## HfTa<sub>2</sub>Pt<sub>2</sub>S<sub>10</sub> (C2/m), at 4.5 GPa
rev-vdW-DF2 results
reflectance at 589 nm: 40.05 %
refractive index at a wavelength of 589 nm: 3.287
extinction coefficient at 589 nm: 1.885
refractive index at a wavelength of 193 nm: 2.219
extinction coefficient at 193 nm: 1.695

## Ag5SbO4Se (P4/nmm)
HSE06 results
calculated band gap: 0.80 eV

## FePt<sub>4</sub>PdSb (P4/mmm)
LDA results
net magnetization: 0.00 μ_B/atom

## Mo<sub>15</sub>Ru (Pm-3m), on the lattice of Ta15Ru
PBEsol+DMFT results
largest local d moment surviving at long times in the paramagnet: 0.271 μB
instantaneous d-shell moment (maximum over sites): 1.796 μB
quasi-particle mass in units of the bare band mass: 1.164

## B2 RhFe, on the lattice of RhGa
TM results
near-Fermi-level density of states (DOS, window half-width ≈ 0.2 eV): 1.001 states/eV per atom
average band velocity magnitude at E<sub>F</sub>: 3.045 10⁵ m/s
DOS spin polarization near E<sub>F</sub>: -81.54 %
largest local spin magnetic moment μ<sub>spin</sub>: 3.209 μB
lab value: unstrained RhFe (CsCl type, Pm-3m): ordered moment = 3.2 μB (for Fe, ferromagnetic phase, neutron diffraction)

## Sr<sub>2</sub>CdZnO<sub>2</sub>Te<sub>2</sub> (P3m1)
PBEsol results
cell volume per atom: 24.0 Å³ per atom

## PoBiBr (P3m1), +2% uniaxial strain along [11-20]
HSE06+D3 results
cell volume per atom: 36.2 Å³ per atom

## MnN (I4/mmm)
TM results
net magnetization: 0.00 μ_B/atom